Computed values

According to HSE06+D3(BJ), a sheet of ZrSnS2Te2 in Pm (1 layer) has an electronic density of states near the Fermi level (within about 0.2 eV) of 0.222 states/eV per atom.

According to DSH, Rb2CaZn2Se4 in C2/m has a calculated energy band gap of 3.6 eV.

At the r²SCAN+rVV10 level, a neutral Al vacancy in V3Mn2Al2 in R-3m (28-atom cell) (remark: doubtful) shows an electronic density of states near the Fermi level (within about 0.4 eV) of 0.617 states/eV per atom and a largest atomic spin magnetic moment of 3.087 Bohr magnetons.

At the MACE-MPA-0 (machine-learned potential) level, HfTiIr$_4$Zn$_2$ in I$\bar{4}$m2 shows a ΔH$_f$ of -0.7 eV per atom.

At the DFT (PBEsol) level, v$_\text{Cu}^{0}$ (next to 7 Al and 5 Cu) in AgCu$_2$Al$_5$ in Cm (cell size N$_{atoms}$ = 24) shows an electronic density of states near the Fermi level (within about 0.4 eV) of 0.316 states/eV per atom.

At the vdW-DF-cx level, the (100) face of Ti$_3$Zr$_2$C$_2$N$_3$ in C2/m (9.0-Å-thick slab) (remark: doubtful: it includes the strain energy of another functional's geometry) shows a surface energy γ of 4.1 J m-2.

According to r2SCAN meta-GGA, Co$_\text{Ru}$ (14-fold site) in Ru$_3$AuAl$_4$ in Pmmm (substitution level 1/12) has a lattice parameter a of 3.079 Å, a b-axis length of 4.191 Å, a c of 8.459 Å, an average bond length at the dopant site (14 nearest neighbors) of 2.766 Å and a volumetric strain based on volume per atom of -0.669 %.

According to HSE06+D3(BJ), a neutral Se vacancy (site 7 of 9) in Pt5Se9Te in P3m1 (45-atom cell) has an electronic density of states near the Fermi level (within about 0.4 eV) of 0.190 states/eV per atom.

According to DFT (PBEsol), TaNi$_6$Zn in P4/mmm has an electronic density of states near the Fermi level (within about 0.4 eV) of 0.841 states/eV per atom.

At the HSE06 hybrid DFT level, TiNiAl$_5$ in P4/mmm shows a calculated energy band gap of 0.0 eV.

According to PET-OMat-S (machine-learned potential), Cr$_\text{Si}$ in TiSi$_2$ in P3$_2$12 (substitution level 1/18) has a substitution energy E$_{sub}$ of 1.4 eV.

At the DFT (PBEsol) level, Mn$_5$Si in P4/mmm shows a ΔH$_f$ of -0.2 eV per atom.

At the r2SCAN meta-GGA level, the (11$\bar{2}$0) face of AlP$_3$ in R$\bar{3}$m (10.6-Å-thick slab) shows a surface energy γ of 0.8 J m-2.

According to r2SCAN meta-GGA, the (010) face of CaY$_2$Te$_3$ in Immm (12.2-Å-thick slab) has an electronic density of states near the Fermi level (within about 0.2 eV) of 0.516 states/eV per atom.

At the DFT (PBEsol) level, HfV3Bi2 in Cmcm shows a ΔH$_f$ of 0.0 eV per atom.

At the HSE06 hybrid DFT level, the (001) surface of LiTiSi2O6 in C2/c (7.4 Å film) shows a calculated energy band gap of 2.0 eV.